Calculated properties

crystal	space group	functional	net spin moment [Bohr magnetons per atom]
Li$_3$ScTiV$_3$Co$_5$Ge$_5$	Cm	r2SCAN+rVV10	0.0
YSc$_3$Tc$_8$	P3m1	r²SCAN	0.0
Ag$_2$MgTe$_2$	P$\bar{3}$m1	r2SCAN+rVV10	0.0
SiB$_6$As	P$\bar{1}$	r2SCAN+rVV10	0.0